Computed values

DFT (r2SCAN) run on Zn2MnPd2O8 (C2/m, no. 12), (310) surface plane, top layer O, then O finished: m_loc of the uppermost Mn sites = 2.35 μ_B
DFT (r2SCAN) run on ThCr2Si2-type SrCo2P2, (103) surface plane, top layer Co, then P finished: m_loc of the uppermost Co sites = 1.12 μ_B
DFT (r2SCAN) run on Zr5CoSb3 (P6_3/mcm, no. 193), (10-10) surface plane, top layer Sb, then Zr finished: m_loc of the uppermost Co sites = 0.91 μ_B
r2SCAN+U+rVV10 run on CrF5 (Pbcm), (100) surface, ending in F over 2 F finished: m_loc of the uppermost Cr sites = 0.83 μ_B